crystal, symmetry, system, functional, remark, result
hexagonal Zr3Eu5S12, P-62m, "neutral Zr monovacancy, at the Zr-rich extreme", r2SCAN, -, unrelaxed formation energy 9.66 eV; change of net moment 0.0 μB
(100) cubic GaMnV6 surface, Pm-3, terminated by V over V2Mn, r2SCAN, -, work function 3.8 eV
MgO, Fm-3m, interstitial N, r2SCAN with HSE06 band edges, -, zero phonon line (hole capture at charge -1) 3.94 eV; relaxation energy (hole capture at charge -1) 1.52 eV; emission peak if radiative (hole capture at charge -1) 2.42 eV; emission width at 300 K (hole capture at charge -1) 0.87 eV
RbSbBrF3, P-1, "(001) surface, ending in F over Rb", r2SCAN, -, outer atoms move out from slab middle (F) -0.04 Å
(101) tetragonal SnV7 surface, I4/mmm, terminated by a half-occupied layer of Sn over V, r2SCAN, -, outer atoms move out from slab middle (Sn) -0.04 Å
(110) orthorhombic Al6Fe surface, Cmcm, terminated by Al over 2 Al, r2SCAN, -, tensile surface stress averaged over directions 2.9 N/m
Na2Sb4O7, C2/c, "Sn on Sb's site, site 8f at 0.14 0.25 0.68", r2SCAN with HSE06 band edges, -, zero phonon line (electron capture at charge 0) 2.63 eV; relaxation energy (electron capture at charge 0) 1.14 eV; mean phonon energy (electron capture at charge 0) 50 meV; lower bound on the Huang Rhys factor (electron capture at charge 0) 22.7; classical barrier to nonradiative capture (electron capture at charge 0) 0.49 eV; emission peak if radiative (electron capture at charge 0) 1.49 eV
Sr2Al2O5, Ima2, interstitial Al, HSE06, -, transition level above valence band (+3/+1) 3.60 eV; transition level below conduction band (+3/+1) 0.97 eV
CuCo3(PO4)4, Pm, "(10-1) surface, ending in 2 O over O and Co", r2SCAN, -, work function 8.2 eV
monoclinic KH3Se2O6, P2_1/c, -, HSE06, -, computed layer band gap 6.09 eV
hexagonal Ag5KS3, P-62c, "S monovacancy, Wyckoff position 6h (0.09, 0.87, 0.25)", r2SCAN with HSE06 band edges, further charges may be stable, transition level above valence band (+1/0) 0.35 eV; transition level below conduction band (+1/0) 0.86 eV
monoclinic Dy2O3, C2/m, "C atom occupying an O lattice site, Wyck. 2a, frac. coords. 0 0 0", r2SCAN with HSE06 band edges, -, zero phonon line (hole capture at charge -1) 2.90 eV; relaxation energy (hole capture at charge -1) 0.90 eV; mean phonon energy (hole capture at charge -1) 45 meV; lower bound on the Huang Rhys factor (hole capture at charge -1) 20.2; classical barrier to nonradiative capture (hole capture at charge -1) 1.11 eV; emission peak if radiative (hole capture at charge -1) 2.00 eV